r²SCAN gives tetragonal AuSnBi2 (space group P4/nmm) an a of 4.000 Å and a cell length c of 14.57 Å.

mBEEF gives a neutral missing In atom in monoclinic In2Ga3As5 (space group Cm) (30 atoms/cell) a computed largest Eg near the Fermi energy of 0.250 eV and a computed electronic gap between occupied and empty levels of 0.000 eV. In experiments on Ga0.6In0.4As (alloy, F-43m), the band gap is 0.9 eV (polycrystal, direct, n-type, extrapolated to 0 K, optical absorption).